Simulation summary

Compound; Symmetry; Functional; Computed band gap [eV]
AlSbCl8; Cmcm; HSE06; 2.5